DFT results

Calculations on the (001) surface plane of clinopyroxene magnesium metagermanate (space group C2/c) (5.1 Å film) with LDA (remark: doubtful: the cells may differ in a second way, such as a distortion that only some of them made, so their differences needn't come from the stated change) yield an electron affinity of 4.00 eV. With HSE06@PBE, we obtain for the (001) surface plane of KNaTe (space group Pnma) (13.9 Å film) an electron affinity of 1.47 eV. With rev-vdW-DF2, we obtain for the (111) surface plane of cubic strontium fluoride (space group Fm-3m) (16.9 Å film) an electron affinity of 1.67 eV. Calculations on a two-dimensional crystal of HfSSe (space group P2/m) (2 layers) with PBE0@PBE yield an electron affinity of 4.59 eV. With PBE+D3(BJ), we obtain for the (11-20) surface plane of wurtzite magnesium selenide (4.2 Å film) an electron affinity of 3.21 eV. Calculations on the (111) surface plane of cesium hexaiodostannate double perovskite (20.0 Å film) with PBEsol+D3 yield an electron affinity of 5.47 eV. With HSEsol, we obtain for the (11-20) surface plane of Al2CO (aluminum monoxycarbide) (space group P-6m2) (5.2 Å film) an electron affinity of 2.75 eV. With HSEsol, we obtain for a two-dimensional crystal of BiSbTe3 (space group R3m) (2 layers) (remark: doubtful) an electron affinity of 4.58 eV. Calculations on the (110) surface of BeZnSe2 (space group I-42d) (9.7 Å film) with PBEsol+D3(BJ) yield an electron affinity of 3.32 eV. When CuInSe2 (chalcopyrite, I-42d) is measured, the electron affinity is 4.58 eV (300 K). Calculations on the (110) surface plane of chalcopyrite copper indium diselenide (6.1 Å film) with GGA-PBEsol yield an electron affinity of 4.53 eV. With LDA, we obtain for the (010) surface plane of Si2N2O (disilicon dinitride oxide) (space group Cmc2_1) (5.5 Å film) an electron affinity of 4.08 eV. With PBE+D3, we obtain for the (11-20) surface plane of AlGaN2 (space group P3m1) (6.3 Å film) an electron affinity of 3.58 eV. Calculations on the (111) surface plane of cubic potassium hexabromoplatinate (11.5 Å film) with LDA yield an electron affinity of 5.28 eV. Experimentally, SiO2 (amorphous) has an electron affinity of 0.9 eV (298 K). Calculations on the (0001) surface plane of quartz (silica) (space group P3_221) (5.5 Å film) with GGA-PBE yield an electron affinity of 4.92 eV. Calculations on a two-dimensional crystal of Y2Se3 (yttrium(III) selenide) (space group R-3m) (1 layer) with HSE03 yield an electron affinity of 4.52 eV. Calculations on the (001) surface plane of Al2Ge2O7 (space group C2/c) (13.7 Å film) with r2SCAN+rVV10 yield an electron affinity of 4.28 eV. With HSE06@PBE, we obtain for the (001) surface of ZnWO4 (space group P2/c) (10.0 Å film) an electron affinity of 3.95 eV. Calculations on a sheet of Janus SnSSe (space group P3m1) (2 layers) with LDA (remark: doubtful) yield an electron affinity of 5.28 eV. Calculations on the (10-10) surface plane of CdSe3Zn2 (space group P6_3mc) (3.5 Å film) with HSE06@PBE yield an electron affinity of 3.30 eV. Calculations on the (100) surface plane of HfZrO4 (HZO) (space group Pmmn) (3.6 Å film) with GGA-PBEsol yield an electron affinity of 2.48 eV. With GGA-PBE, we obtain for the (110) surface plane of AlTaO4 (aluminum tantalate) (space group C2/m) (7.2 Å film) an electron affinity of 3.21 eV. With GGA-PBEsol, we obtain for the (11-20) surface plane of AsGeMgP (space group R3m) (8.0 Å film) an electron affinity of 4.48 eV. With PBE+D3(BJ), we obtain for a two-dimensional crystal of BiSbSeTe2 (space group C2/m) (2 layers) an electron affinity of 4.45 eV. Calculations on the (010) surface of Sc3InN4 (space group C2/m) (8.1 Å film) with GGA-PBE yield an electron affinity of 3.33 eV.